DFT results

ordered Mg₀.₅Zn₀.₅Zr₃ [P4/mmm]; r2SCAN; maximum ρλ over the transport axes 20.2 ×10⁻¹⁶ Ω m²